Calculated properties

- PbSiGe2 in P-4m2, on the lattice of SnSiGe2: DFT (PBEsol) (remark: without LO-TO splitting) highest Γ-point phonon frequency 370 cm^-1
- CdNiPCl in I-4m2: DFT (PBE) ρ 4.959 g/cm^3, mean nearest-neighbour distance 2.481 Å, cell parameter a 4.885 Å, lattice constant c 13.33 Å, average distance from the Cd site to its 5 nearest neighbors 2.566 Å